- HfO2(001) (monoclinic, clean surface), surface Hf atom (bonded to 5 O, and to S of the adsorbate; 0.8 Å below the adsorbate-free surface's top heavy atom) beside reacted EtSH (split into C2H5S (on Hf) and H (on O)), 0.95 nm⁻² coverage: HSE06 ΔSCF on r²SCAN+rVV10 geometries (remark: its lab check passed, but had no case like this; the surface is metastable, as it has a lower form; other products may be lower; less sure for a transition metal in a compound) EB(Hf 4f7/2) − EB(substrate Hf 4f7/2) -0.17 eV
- an adlayer of PhEt on Mo(110), 1.75 nm² cell, PhEt: ethylbenzene: r²SCAN+rVV10//rev-vdW-DF2 (remark: not checked against measurements) average binding energy per adsorbate at 0.6 per nm², with negative meaning bound -3.02 eV, average binding energy per adsorbate at 1.1 per nm², with negative meaning bound -2.98 eV, average binding energy per adsorbate at 1.7 per nm², with negative meaning bound -2.92 eV, average binding energy per adsorbate at 2.3 per nm², with negative meaning bound -2.79 eV
- amorphous In-Ga-Zn oxide (In:Ga:Zn = 1:1:4), Zn atom (bonded to 5 O; 2.48 Å from the defect) at interstitial H (charge +1; as a hydroxyl; nearest metals Zn at 2.5 Å, Zn at 2.5 Å, In at 2.6 Å, Zn at 2.7 Å and In at 2.7 Å): DFT (r2SCAN) (remark: such values missed their lab check; a learned potential made the glass; includes a lasting rearrangement of the glass) ⁶⁷Zn NQCC (C_Q) -6.9 MHz, quadrupole asymmetry parameter η 0.62
- pristine AlN (10-10) facet, surface Al atom (bonded to 3 N, and to F of the adsorbate; level with the adsorbate-free surface's top heavy atom; Al-N 1.81 to 1.90 Å, Al-adsorbate F 1.82 Å; one of 2 alike) beside intact adsorbed WF6, 1.08 nm⁻² coverage: r²SCAN ΔSCF on r²SCAN+rVV10 geometries (remark: its lab check passed, but had no case like this; partly dissociated, with a bond stretched by over 18%; at best metastable, as a reacted form is lower) EB(Al 2p3/2) − EB(substrate Al 2p3/2) 0.87 eV, Al 2p3/2 core-level shift excluding final-state screening, relative to the same line of the substrate 0.58 eV, final-state (screening) contribution to the Al 2p3/2 binding energy shift from the substrate line 0.29 eV
- amorphous TiO2 surface bearing 4.1 OH groups per nm², reaction O-H* + Ru(EtCp)2 → O-Ru(EtCp)* + EtCpH (Ru(EtCp)2 = bis(ethylcyclopentadienyl)ruthenium) at a full inhibitor layer of aniline (bound by aniline + OH* → C6H6N* + H2O; 2.7 per nm²), supercell area of 1.46 nm²: r²SCAN+rVV10 (remark: one patch of a glass that a learned potential made) transition-state Bader charge of the reacting H atom 0.44 e, transition-state Bader charge of the reacting Ru atom 0.78 e, transition-state Bader charge of the reacting C atom -0.21 e
- cubic Cu in No. 225, substrate-free layer, 1.24 nm thick, parallel to the (111) plane, 6 atomic layers thick, top surface covered by an ordered nitrogen overlayer at 9 atoms nm⁻², T = 300 K, current ∥ [1-21]: RPBE on rescaled r²SCAN geometries (remark: not checked against measurements) ballistic electrical conductance per unit transverse length 13.6 G₀/nm, ballistic electrical conductance divided by cross-section area 0.826 ×10¹⁵ S/m², area-normalized ballistic conductance relative to bulk 0.770, fraction of bulk conductivity at the same constant scattering time 0.475, G_bal/G_bal,clean along the same crystal direction 0.774
- amorphous form of InGaZnO4, Zn atom (bonded to 6 O; to 4 O without the defect; 2.45 Å from the defect) at interstitial H (charge +1; as a hydroxyl; nearest metals Zn at 2.5 Å, Zn at 2.5 Å, In at 2.6 Å, In at 2.8 Å and In at 3.1 Å): HSE06 on r²SCAN geometries (remark: such values missed their lab check; a learned potential made the glass; includes a lasting rearrangement of the glass) ⁶⁷Zn NQCC (C_Q) -21.3 MHz
- aqueous cleavage of the Ge-S bond of Ge(OH)3-SGeH3 (a cluster model of sulfur-passivated germanium) by acid hydrolysis with H3O⁺, extra explicit waters: 3, etchant: 1 M, mechanism: associative: ωB97M-V/SMD//B3LYP-D4 (remark: this method missed its lab check; the change with temperature is unreliable; probably too high, as the hydronium must stay beside the bond) effective activation Gibbs energy at 80 °C (maximum rise above the lowest preceding minimum, reactants included) 116.1 kJ mol⁻¹, common logarithm of the transition-state theory (TST) rate per bond per second in 1 molar etchant at 80 °C -4.3, effective activation Gibbs energy at 160 °C (maximum rise above the lowest preceding minimum, reactants included) 133.5 kJ mol⁻¹, common logarithm of the transition-state theory (TST) rate per bond per second in 1 molar etchant at 160 °C -3.1
- formerly bare TiN(100) after exchanging 2.8 N per nm² for F at 3 F per N, cell area 0.71 nm²: r²SCAN+rVV10 (remark: a rebuilt layer, which a real surface needn't reach) ⟨q_Bader⟩ before modification, lifted surface Ti bonded to 4 added F 1.84 e, mean Bader charge on the modified surface, lifted Ti bonded to 4 added F 1.99 e
- gaseous MnCl(CO)4⁺, sextet, cation of: tetracarbonylchloromanganese: ωB97X-D3(BJ) zero-point energy 0.782 eV
- skutterudite BaRu4Sb12, geometry optimized at the r²SCAN level: PBEsol + Boltzmann transport with a constant relaxation time (remark: the same calculation in r2SCAN missed its lab check on Hall coefficients for a constant mean free path; the mean Hall coefficient's sign depends on the scattering that is assumed) ordinary Hall coefficient R0 in the weak-field limit at 295 K (negative for electron-like carriers) -1.00 ×10⁻¹⁰ m³/C
- gaseous Zr(vinyl)4⁺, doublet, rearranged, cation of: tetravinylzirconium: ωB97X-D3(BJ) net Hirshfeld charge on the Zr atom 0.62 e, Hirshfeld spin density on Zr 0.33